crystal  system  theory  remark  result
wurtzite Al0.75Sc0.25N with La on 2.08% of the cation sites  stress-free, one quasi-random Al35Sc12LaN48 cell, uniform polarization reversal through the layered hexagonal structure  r2SCAN+rVV10  not checked against measurements  polarization switching barrier 143.4 meV per formula unit; energy difference between the reversed and initial states at fixed dopant positions 12.8 meV per formula unit; P_s along c (ΔP/2) 116.7 μC cm⁻²
polar orthorhombic (Pca21) HfO2 with Mn on 3.12% of the cation sites and compensating vacancies on 1.56% of the O sites  stress-free, one quasi-random Hf31MnO63 cell, uniform polarization reversal with oxygen crossing the cation planes, through Pbcm  HSE06 on r2SCAN+rVV10 geometries  not checked against measurements  polarization switching barrier 190.4 meV per formula unit
polar orthorhombic (Pca21) Hf0.5Zr0.5O2 with Ce on 6.25% of the cation sites  (111) film at -1% biaxial strain, one quasi-random Hf15Zr15Ce2O64 cell, uniform polarization reversal with oxygen crossing the cation planes, through Pbcm  r²SCAN  not checked against measurements  polarization switching barrier 154.4 meV per formula unit; energy difference between the reversed and initial states at fixed dopant positions 3.1 meV per formula unit; P_s along c (ΔP/2) 68.8 μC cm⁻²
wurtzite GaN with Zn on 33.3% of the cation sites and Ta on 16.7% of the cation sites  stress-free, one quasi-random Ga24Zn16Ta8N48 cell, uniform polarization reversal through the layered hexagonal structure  r²SCAN  not checked against measurements  polarization switching barrier 220.4 meV per formula unit; energy difference between the reversed and initial states at fixed dopant positions -7.0 meV per formula unit; P_s along c (ΔP/2) 120.9 μC cm⁻²